According to r2SCAN+rVV10, melt-quenched amorphous Zr<sub>0.75</sub>Al<sub>0.15</sub>Ta<sub>0.1</sub>O<sub>x</sub> (remark: a learned potential made the glass) has a harmonic phonon specific heat at 500 K of 0.537 J/g·K and a harmonic phonon specific heat at 600 K of 0.557 J/g·K. According to r2SCAN+rVV10, melt-quenched amorphous zinc tin oxide (Sn/(Zn+Sn) = 0.25) (remark: a learned potential made the glass) has a harmonic phonon specific heat at 500 K of 0.518 J/g·K and a harmonic phonon specific heat at 600 K of 0.532 J/g·K. According to r2SCAN+rVV10, amorphous Si52Ca29P11B8 oxide (remark: a learned potential made the glass) has a harmonic phonon specific heat at 500 K of 0.940 J/g·K and a harmonic phonon specific heat at 600 K of 0.995 J/g·K. At the r2SCAN+rVV10 level, melt-quenched amorphous Hf<sub>0.46</sub>Al<sub>0.25</sub>Zr<sub>0.17</sub>Si<sub>0.12</sub>O<sub>x</sub> (remark: a learned potential made the glass) shows a harmonic phonon specific heat at 500 K of 0.451 J/g·K and a harmonic phonon specific heat at 600 K of 0.469 J/g·K. According to r2SCAN+rVV10, melt-quenched amorphous Hf<sub>0.66</sub>Al<sub>0.34</sub>O<sub>x</sub> (remark: a learned potential made the glass) has a harmonic phonon specific heat at 500 K of 0.395 J/g·K and a harmonic phonon specific heat at 600 K of 0.411 J/g·K. At the r2SCAN meta-GGA level, amorphous Mo68Ta26Si6 (remark: a learned potential made the glass; some cells are partly ordered) shows a harmonic phonon specific heat at 100 K of 0.140 J/g·K, a harmonic phonon specific heat at 150 K of 0.175 J/g·K, a harmonic phonon specific heat at 200 K of 0.192 J/g·K, a harmonic phonon specific heat at 250 K of 0.201 J/g·K, a harmonic phonon specific heat at 300 K of 0.206 J/g·K and a harmonic phonon specific heat at 400 K of 0.211 J/g·K. According to r2SCAN+rVV10, melt-quenched amorphous Ge<sub>0.34</sub>Te<sub>0.34</sub>As<sub>0.32</sub> (remark: a learned potential made the glass) has a harmonic phonon specific heat at 100 K of 0.196 J/g·K, a harmonic phonon specific heat at 150 K of 0.230 J/g·K, a harmonic phonon specific heat at 200 K of 0.246 J/g·K, a harmonic phonon specific heat at 250 K of 0.255 J/g·K, a harmonic phonon specific heat at 300 K of 0.259 J/g·K and a harmonic phonon specific heat at 400 K of 0.264 J/g·K. At the r2SCAN meta-GGA level, a-Fe<sub>0.72</sub>B<sub>0.2</sub>W<sub>0.08</sub> (remark: a learned potential made the glass) shows a harmonic phonon specific heat at 500 K of 0.412 J/g·K and a harmonic phonon specific heat at 600 K of 0.419 J/g·K.